[OFR2] Mg₂NbPb in C2/m: DOS within ~0.4 eV of E_F = 0.645 states/eV per atom